Calculated properties

Calculations on AgIn(1 0 0) (#12) (thickness t = 14.3 Å) with r2SCAN meta-GGA yield an electronic density of states near the Fermi level (within about 0.2 eV) of 0.301 states/eV per atom.
With r2SCAN meta-GGA, we obtain for tetradymite-type Bi2Te2Se a calculated E_gap of 0.52 eV. In experiments on Bi2Te2Se (R-3m), the band gap is 0.3 eV.
Calculations on LiMg6MnO8 (#123) with HSE06 hybrid DFT yield a highest spin magnetic moment among all atomic sites of 3.344 μ_B.
With optB88-vdW, we obtain for CsSi (#63) (remark: doubtful) an electronic density of states near the Fermi level (within about 0.4 eV) of 0.489 states/eV per atom.
Calculations on the (11-20) surface of AlBN2 (P3m1) (5.7 Å film) with r2SCAN meta-GGA yield a surface energy of 0.75 J/m².
With DFT (PBEsol), we obtain for a neutral native Al interstitial (Al_{i}) in In2GaAlSb4 (#6) (32-site supercell, all Δμ = 0 relative to the elemental phases) (remark: doubtful) a formation energy of 1.02 eV.
With DFT (PBE), we obtain for GaAl2BN4 (#39) a lattice parameter a of 6.025 Å, a unit-cell edge length b of 6.028 Å, a c lattice constant of 8.433 Å, a mass density of 4.132 g cm⁻³, a mean nearest-neighbour distance of 1.735 Å and a mean nearest-neighbour (NN) distance of aluminum for a coordination number of 4 of 1.906 Å.
With DFT (PBE), we obtain for Mn3FeCo4P4 (#6) an electronic density of states near the Fermi level (within about 0.4 eV) of 0.567 states/eV per atom, a spin polarization near the Fermi level of -31.31 % and a highest spin magnetic moment among all atomic sites of 2.516 μ_B.
With optB86b-vdW, we obtain for alpha-NaAlO2(11-20) (#166) (thickness t = 8.6 Å) an EA of 2.21 eV.
Calculations on a Cd-on-Ti substitution (Cd_{Ti}) in alpha-TiCl3 (Cd doping level: 25%) with DFT-LDA yield a net magnetic moment of the simulation cell (spin only) of 2.091 μ_B and a highest spin magnetic moment among all atomic sites of 0.786 μ_B.
Calculations on NbW2CN2(11-20) (#187) (thickness t = 8.7 Å) with DFT (PBE) yield a work function Φ of 4.56 eV.
Calculations on ordered Zn0.5Cd0.5Te (#122) with MACE-MPA-0 (machine-learned potential) yield a volume per atom of 33.1 Å³/atom.